First-principles data

According to r2SCAN, the (100) surface plane of LaRh2P2 (P4/nmm, #129) (8.3 Å film) has a γ_surf of 1.10 J m⁻².
According to r2SCAN, the (110) surface plane of Ti5S4 (I4/m, #87) (6.6 Å film) has a γ_surf of 0.67 J m⁻².
At the MACE-MPA-0 (machine-learned potential) level, the (001) surface plane of Nb2Ru (I4/mmm, #139) (4.8 Å film) shows a γ_surf of 2.45 J m⁻².
At the HSE06 level, the (110) surface plane of Cs2TiF6 (Fm-3m, #225) (9.5 Å film) shows a γ_surf of 0.12 J m⁻².
According to r2SCAN, the (11-20) surface plane of TiNb2Ru3 (P-3m1, #164) (8.8 Å film) has a γ_surf of 2.08 J m⁻².
At the PET-MAD-S 1.6 (machine-learned potential) level, the (110) surface plane of Zr3Nb2N5 (C2/m, #12) (12.0 Å film) shows a γ_surf of 2.34 J m⁻².
At the r2SCAN level, the (110) surface plane of LiGaO2 (I-42d, #122) (9.5 Å film) shows a γ_surf of 1.44 J m⁻².
At the r2SCAN level, the (010) surface plane of Sr2Cu2HfSe5 (C2/m, #12) (4.0 Å film) shows a γ_surf of 0.43 J m⁻².
At the HSE06 level, the (001) surface of CaPdAs2 (Cmcm) (9.3 Å film) (remark: doubtful: it includes the strain energy of another functional's geometry) shows a γ_surf of 0.64 J m⁻².
At the r2SCAN level, the (001) surface plane of Pb2CdS3 (Immm, #71) (6.1 Å film) shows a γ_surf of 0.58 J m⁻².
At the r2SCAN+D3(BJ)-ATM level, the (010) surface plane of Y4AlCl5 (C2/m, #12) (3.7 Å film) shows a γ_surf of 0.65 J m⁻².
According to SevenNet-0 (machine-learned potential), the (001) surface plane of CaRhP (P213, #198) (12.3 Å film) has a γ_surf of 0.99 J m⁻².